LiRaFeF6 (space group P312) was studied in DFT (PBEsol), where its highest spin moment of any atom equals 4.037 Bohr magnetons. Within HSE06 hybrid DFT, ZnCoSr$_3$O$_6$ (space group #167) is found to have a highest spin moment of any atom of 1.043 Bohr magnetons.